Computed values

pristine tantalum (110) substrate, surface Ta atom (bonded to 10 Ta, and to Cl and Ta of the adsorbate; 0.1 Å above the adsorbate-free surface's top heavy atom; one of 2 alike) beside reacted TaCl5 (split into Cl3Ta (on Ta) and 2 × Cl (on Ta)), coverage 0.81 per nm² by PBEsol ΔSCF on r²SCAN+rVV10 geometries (remark: its lab check passed, but had no case like this; other products may be lower) => binding energy of the Ta 4f7/2 photoemission line (zero at the Fermi level, calibrated using one measured line) 22.03 eV, Ta 4f7/2 relative binding energy (substrate line set to zero) 0.46 eV
bare θ-TaN(0001), ending in Ta, surface Ta atom (bonded to 3 N, and to 2 O and Cl of the adsorbate; level with the adsorbate-free surface's top heavy atom) beside reacted MoO2Cl2 (split into ClMo (on Ta), 2 × O (on Ta) and Cl (on Ta)), coverage 1.12 per nm² by PBEsol ΔSCF on r²SCAN+rVV10 geometries (remark: its lab check passed, but had no case like this; the surface is metastable, as it has a lower form; its calibration, in a metal, may not carry over; other products may be lower) => binding energy of the Ta 4f7/2 photoemission line (zero at the Fermi level, calibrated using one measured line) 23.34 eV